First-principles data

According to RPBE against the same mixture relaxed again, YPt₄In (F4̄3m) (compare: mixture) has an energy in RPBE above the mixture of its competing phases of 23 meV per atom.
At the HSE level, bixbyite-type titanium(III) oxide shows a computed least direct gap of 1.71 eV, a density of 4.37 g/cm³ and an energy above competing phases of 10 meV/atom. Experiment gives Ti2O3 (hexagonal, R-3c) a density of 4.6 g/cm³ (theoretical density).
According to r²SCAN, NiO (Fm-3m) has a largest atomic moment of 1.57 μB, a magnetisation of 0.00 T and a lead of parallel spins over the best other order of -168 meV per magnetic atom. In experiments on NiO (Fm-3m), the ordered moment is 1.77 μB (for Ni).
According to r²SCAN, the (111) surface of GdTi₄Fe₅ (P4/m) has a work function of 3.43 eV.
According to r2SCAN+rVV10, ZnSnO (R3m) has a volume of 16.6 Å³ per atom.
At the r2SCAN+U level, CuTiO₂ (Imma) shows a net magnetic moment of 0.00 μB per atom.
At the r²SCAN level, SrFeF₅ (C2/c) shows a shear modulus of 25 GPa and a Young's modulus of 68 GPa.
According to r²SCAN, Pt₃Ge₂ (Cmcm) has a formation energy of -0.43 eV per atom.